With r²SCAN-D4//ωB97X-D3(BJ), we obtain for gaseous Mo(NH3) (name: amminemolybdenum) (remark: not checked against measurements) an E(neutral) − E(anion) at the optimised anion geometry (weakly bound fragments) of 0.47 eV.

With CCSD(T)//ωB97X-D3(BJ), we obtain for gaseous Mo(PMe3) (name: (trimethylphosphine)molybdenum) (remark: not checked against measurements) an E(neutral) − E(anion) at the optimised anion geometry (weakly bound fragments) of 0.85 eV.

Calculations on gaseous MoCl3(NCMe)2 (name: bis(acetonitrile)trichloromolybdenum) with r²SCAN-D4//ωB97X-D3(BJ) (remark: not checked against measurements; a ground state's spin is unsure) yield an E(neutral) − E(anion) at the optimised anion geometry (weakly bound fragments) of 2.94 eV.